{"compound": "Si(100)-(2×1) surface made up of H–Si–Si–NH2 dimers with all NH2 groups on one side of the row", "system": "band of the bend of NH bonded to Mo and Si (the lower in wavenumber of 2 such; one mode per cell) at the reacting site after the step N-H* + MoO2Cl2 → N-MoO2Cl* + HCl, cell area 1.2 nm²", "method": "rev-vdW-DF2", "remark": "not checked against measurements; the product may have lower forms", "IR band intensity per simulation cell (electric field along the surface normal) [km/mol]": 3.5}
{"compound": "OH-terminated α-cristobalite SiO2(101) with 4.9 single Si-OH groups per nm²", "system": "band of the antisymmetric C-H stretch of CH3 bonded to N (the higher in wavenumber of 2 such; 3 modes per cell) at the reacting site after the step O-H* + HfCp(NMe2)3 → O-Hf(C5H5)(NMe2)2* + HNMe2, cell area 1.6 nm²", "method": "GGA-PBEsol", "remark": "not checked against measurements; the product may have lower forms", "IR band intensity per simulation cell (electric field along the surface normal) [km/mol]": 4.9}